At the hybrid DFT (HSE06) level, Cd on Ga's site next to Fe on Ga's site in wurtzite GaN [P63mc] (charge 0, spin 2, about C1 symmetry, nucleus: Ga with 4 N at 1.93 to 1.96 Å, 3.23 Å from the atom with the most spin) shows a ⁶⁹Ga quadrupolar coupling constant C_Q of 15.2 MHz, an asymmetry of the EFG tensor of 0.20, a N↑ − N↓ in the atom's Voronoi cell of 0.015 electrons, an integrated s spin density inside the atomic PAW sphere of 0.005 electrons, a local p-channel spin population (PAW-sphere projection) of 0.013 electrons and an integrated d spin density inside the atomic PAW sphere of -0.001 electrons.
At the hybrid DFT (HSE06) level, a pair made of a substitutional lithium impurity at the gallium site and a substitutional tin impurity at the gallium site in β-Ga2O3 [C2/m] (charge +1, spin 1, on the Ga site with 4 O at a mean 1.84 Å and the Ga site with 6 O at a mean 2.00 Å, about Cs symmetry, nucleus: Ga with 4 O at 1.82 to 1.86 Å, 3.31 Å from the atom with the most spin, mean of 2 alike) (remark: the sign means little, as η is near 1) shows a ⁶⁹Ga quadrupolar coupling constant C_Q of 17.5 MHz and an asymmetry of the EFG tensor of 0.97.